Calculated properties

Calculations on ZrSi$_{2}$O$_{6}$ in C222, orthorhombic ((001) in-plane biaxial strain of +1.2%) with GGA-PBEsol (remark: doubtful) yield a harmonic mean of the directional hole effective masses of 1.937 m₀.

Calculations on silver tantalate (AgTaO$_{3}$) in R$\bar{3}$c, rhombohedral (+1.5% axial strain in the [0001] direction) with GGA-PBEsol yield a harmonic mean of the directional hole effective masses of 1.542 m₀, an energy relative to the unstrained structure of 1.269 meV/atom and a σ (uniaxial, tension positive) of 2.437 GPa.

Calculations on InSc3Al2N6 in P3m1 with DFT-LDA yield a harmonic mean of the directional hole effective masses of 0.628 m₀.

With GGA-PBE, we obtain for LaLuSc$_{2}$O$_{6}$ in P$\bar{3}$m1, trigonal ((0001) in-plane biaxial strain of +0.5%) a harmonic mean of the directional hole effective masses of 1.924 m₀, an energy relative to the unstrained structure of 0.414 meV/atom and a mean in-plane stress (negative in compression) of 1.116 GPa.

Calculations on CaPbF$_{4}$ in P4/mmm, tetragonal with rSCAN yield a harmonic mean of the directional hole effective masses of 2.429 m₀.

With r²SCAN+D3(BJ), we obtain for In4Ga4SSe7 in P3m1 (+0.75% biaxial strain in the (0001) plane) a harmonic mean of the directional hole effective masses of 0.391 m₀, an energy relative to the unstrained structure of 0.879 meV/atom and a mean in-plane stress (negative in compression) of 0.753 GPa.

With DFT-LDA, we obtain for BaSrZr$_{2}$O$_{6}$ in Amm2, orthorhombic (+1.5% [010] uniaxial strain, lateral dimensions fixed) a harmonic mean of the directional hole effective masses of 1.293 m₀.

Calculations on aluminium niobate (AlNbO$_{4}$) in P$\bar{4}$2$_{1}$m, tetragonal with GGA-PBE (remark: doubtful) yield a harmonic mean of the directional hole effective masses of 3.273 m₀.

Calculations on scheelite-type thorium orthogermanate ((001) in-plane biaxial strain of +1.5%) with r²SCAN+D3(BJ) (remark: doubtful) yield a harmonic mean of the directional hole effective masses of 1.732 m₀.

With GGA-PBEsol, we obtain for SbAsTa$_{2}$O$_{8}$ in P1, triclinic a harmonic mean of the directional hole effective masses of 1.110 m₀.

With revPBE, we obtain for ordered Ge$_{0.25}$Si$_{0.75}$ in P3m1, trigonal (at p = 2 GPa) a harmonic mean of the directional hole effective masses of 0.203 m₀.

Calculations on BST 50/50 (BaSrTi$_{2}$O$_{6}$) in Pm, monoclinic with GGA-PBE (remark: doubtful) yield a harmonic mean of the directional hole effective masses of 1.473 m₀.

Calculations on InGaPAs in P$\bar{4}$m2, tetragonal ((001) in-plane biaxial strain of +0.75%) with GGA-PBEsol yield a harmonic mean of the directional hole effective masses of 0.071 m₀, an energy relative to the unstrained structure of 0.773 meV/atom and a mean in-plane stress (negative in compression) of 0.731 GPa.

Calculations on W4SSe7 in Pm (+0.5% biaxial strain in the (001) plane) with PBE+D3(BJ) yield a harmonic mean of the directional hole effective masses of 0.792 m₀, an energy relative to the unstrained structure of 0.681 meV/atom and a mean in-plane stress (negative in compression) of 1.181 GPa.

With DFT-LDA, we obtain for ScAl$_{2}$BN$_{4}$ in P3m1, trigonal (in the GaAl$_{2}$BN$_{4}$ lattice) a harmonic mean of the directional hole effective masses of 0.842 m₀.

Calculations on titanium orthosilicate (TiSiO$_{4}$) in F$\bar{4}$3m, cubic with GGA-PBEsol (remark: doubtful) yield a harmonic mean of the directional hole effective masses of 1.631 m₀.

With DFT-LDA, we obtain for ordered Sn$_{1.5}$Si$_{1.5}$N$_{4}$ in Pm, monoclinic ((010) in-plane biaxial strain of -1.2%) (remark: doubtful) a harmonic mean of the directional hole effective masses of 2.418 m₀.

Experiment gives AgBr (Fm-3m) a hole mass of 0.79 m_e (single crystal, polaron mass; one of two values from band anisotropy, cyclotron resonance). Calculations on rocksalt silver(I) bromide in Fm$\bar{3}$m, cubic with revPBE+D3(BJ) yield a harmonic mean of the directional hole effective masses of 0.537 m₀.

With GGA-PBEsol, we obtain for ordered Cd$_{0.5}$Zn$_{0.5}$S in P3m1, trigonal (in the CdZnSe$_{2}$ lattice) a harmonic mean of the directional hole effective masses of 0.322 m₀.

Calculations on GaAlO3 in Cm (-1.5% biaxial strain in the (001) plane) with GGA-PBEsol yield a harmonic mean of the directional hole effective masses of 3.089 m₀, an energy relative to the unstrained structure of 5.105 meV/atom and a mean in-plane stress (negative in compression) of -5.127 GPa.

Calculations on BiFeTa$_{2}$O$_{8}$ in Cm, monoclinic with PBE+U yield a harmonic mean of the directional hole effective masses of 1.971 m₀ and a maximum spin magnetic moment on a single atom of 4.224 μB.

With optB86b-vdW, we obtain for GeSiO4 in P21 a harmonic mean of the directional hole effective masses of 2.886 m₀.

With GGA-PBEsol, we obtain for Zn$_{2}$InAlO$_{5}$ in P6$_{3}$/mmc, hexagonal a harmonic mean of the directional hole effective masses of 1.278 m₀.

Calculations on MgLaScO$_{4}$ in I4mm, tetragonal with r²SCAN (remark: doubtful) yield a harmonic mean of the directional hole effective masses of 1.881 m₀.